compound & space group & theory & remark & excess enthalpy over a mechanical mixture of Cm In$_3$Al$_3$As$_5$Sb and Cm In$_3$Al$_3$N$_5$Sb [meV per atom] \\
\hline
monoclinic Al3 As1 In3 N4 Sb1 & #8 & DFT (r2SCAN) & doubtful: the cell and its end members may not have kept one structure & 92.37 \\